Simulation summary

With HSE06-D3//r²SCAN+rVV10, we obtain for TaCl₅ adsorbate on β-phase Si₃N₄(0001) with 6.0 F and 6.0 NH per nm² (non-dissociative adsorption, θ = 0.67 nm⁻²) (remark: not checked against measurements) an adsorption energy, negative when adsorption is favourable of -0.85 eV.

Calculations on ZnCl2 adsorbed on bare β-Ga2O3(010) (coverage 0.73 per nm², intact) with r²SCAN+rVV10 (remark: not checked against measurements; the surface is metastable, as it has a lower form; at best metastable, as a reacted form is lower in r2SCAN+rVV10) yield an adsorption energy, negative when adsorption is favourable of -3.13 eV.

Calculations on dicobalt hexacarbonyl tert-butylacetylene adsorbed on bare monoclinic HfO2(-111) (non-dissociative adsorption, θ = 0.76 nm⁻²) with HSE06-D3//r²SCAN+rVV10 (remark: not checked against measurements; at best metastable, as a reacted form is lower in r2SCAN+rVV10) yield an adsorption energy, negative when adsorption is favourable of -2.04 eV.

Calculations on atomic H adsorbed on clean Ni(100) (adsorbate surface density 1.04 × 10¹⁸ m⁻²) with vdW-DF2 (remark: the same calculation in r2SCAN+rVV10 missed its lab check) yield an adsorption energy, negative when adsorption is favourable of -2.55 eV and an adsorption energy relative to ½ H₂ of -0.10 eV.

With r²SCAN+rVV10//rev-vdW-DF2, we obtain for SiClF3 adsorbed on Si-terminated tetragonal MoSi2(112) (remark: the same calculation in rev-vdW-DF2 missed its lab check) a surface binding energy of the adsorbate, Eb (negative if bound) of -0.31 eV and a formation energy with HF(g), SiH₄(g), HCl(g) and H₂(g) as reference species of -5.29 eV.

Calculations on 3-hexyne adsorbed on hydroxylated α-Al2O3(0001), with 15.3 bridging OH per nm² (coverage 0.73 per nm², intact) with ωB97M-V//r²SCAN+rVV10 (remark: not checked against measurements) yield an adsorption energy, negative when adsorption is favourable of -0.81 eV.

Calculations on (benzene)(1,3-cyclohexadiene)ruthenium adsorbed on Si(100)-(2×1), with one OH and one H on each dimer, and every OH on the same side of the row (non-dissociative adsorption, θ = 0.85 nm⁻²) with RPBE-D3//r²SCAN+rVV10 (remark: not checked against measurements) yield an adsorption energy, negative when adsorption is favourable of -0.73 eV.

Calculations on pyridine adsorbed on bare monoclinic WO3(001) (coverage 0.92 per nm², intact) with r²SCAN+rVV10 yield an adsorption energy, negative when adsorption is favourable of -1.59 eV.